According to r2SCAN+U, orthorhombic CrVO3 [No. 73] (remark: the magnetic order is undecided) has a magnetization M of 0.6 Bohr magnetons per atom. According to r2SCAN meta-GGA, Ge3N4 [Cmcm] has a magnetization M of 0.0 Bohr magnetons per atom. At the r2SCAN+rVV10 level, monoclinic PdAs2S4 [No. 12] shows a magnetization M of 0.0 Bohr magnetons per atom. According to r2SCAN meta-GGA, trigonal Sr2AgCdSnBi [No. 156] has a magnetization M of 0.0 Bohr magnetons per atom.